First-principles data

amorphous InGaZnO4 of low density (5.53 g/cm³), Zn atom (bonded to 4 O and 1 H; to 5 O without the defect; 1.77 Å from the defect) at an O vacancy holding one H (charge +1; as H on metal; the missing O was bonded to 1 In, 1 Ga and 1 Zn; nearest metals Ga at 1.7 Å, Zn at 2.0 Å, In at 2.3 Å, Ga at 2.8 Å and Ga at 3.3 Å) by LAK on r2SCAN geometries (remark: such values missed their lab check; a learned potential made the glass; includes a lasting rearrangement of the glass) -> ⁶⁷Zn C_Q 18.2 MHz